{"formula": "AgNiIr10", "sg": "I4/mmm, no. 139", "xc": "DFT-PBEsol", "E_f [eV atom⁻¹]": 0.12}
{"formula": "AlB2N3", "sg": "Cmc2_1, no. 36", "case": "at p = 8 GPa", "xc": "DFT-PBEsol", "calculated bandgap energy [eV]": 3.95}
{"formula": "SnIn2ZnO6", "sg": "R3, no. 146", "xc": "DFT-r2SCAN", "remark": "without LO-TO splitting", "highest-frequency Γ mode without LO–TO splitting [cm^-1]": 635}
{"formula": "BiSb", "sg": "R3m, no. 160", "xc": "optB86b-vdW", "remark": "doubtful: the gap is so narrow that the bands may be crossed or inverted", "calculated min. direct gap [eV]": 0.364}
{"formula": "Ni3SbSn2", "sg": "P6/mmm, no. 191", "xc": "DFT-r2SCAN", "c-axis resistivity–mean free path product [10⁻¹⁶ Ω m²]": 8.424}
{"formula": "LiNbOsSi", "sg": "F-43m", "xc": "SCAN", "m_h* (harmonic average over directions) [m0]": 0.462}
{"formula": "CaF2", "sg": "Pnma, no. 62", "xc": "r²SCAN+D3(BJ)", "remark": "doubtful: it includes the strain energy of another functional's geometry", "energy difference ΔE with respect to the fluorite structure [meV atom⁻¹]": 28.88}
{"formula": "Sb2Se2Te", "sg": "R3m, no. 160", "case": "uniaxial [0001] strain of -3%", "xc": "rVV10", "lowest ω_opt(Γ) (< 0 if imaginary) [cm^-1]": 46.14}
{"formula": "NbC", "sg": "Amm2, no. 38", "xc": "optB86b-vdW", "density of states within about 0.4 eV of the Fermi energy [states/eV per atom]": 0.772}
{"formula": "PtRhIr2", "sg": "Pmm2, no. 25", "xc": "r²SCAN+SOC", "density of states within about 0.2 eV of the Fermi energy [states/eV per atom]": 1.042, "mean carrier speed at the Fermi energy [10⁵ m/s]": 4.297}
{"formula": "diamond cubic Sn", "case": "biaxially strained by +3% in the (001) plane", "xc": "DFT-r2SCAN", "density of states within about 0.2 eV of the Fermi energy [states/eV per atom]": 0.053, "energy relative to the unstrained structure [meV atom⁻¹]": 12.74, "⟨σ_∥⟩ (tension positive) [GPa]": 1.822}
{"formula": "Li4W3Ta3", "sg": "Amm2, no. 38", "xc": "DFT-PBEsol", "remark": "doubtful: the cell and its end members may not have kept one structure", "energy of mixing ΔE_mix (reference states: Ta3Li2 and W3Li2, both in space group I4/mmm) [meV atom⁻¹]": 38.15}